Simulation summary

According to DFT-r2SCAN, the (110) surface plane of TaMoN (P4/nmm) (4.3 Å slab) has an electron work function of 3.8 eV.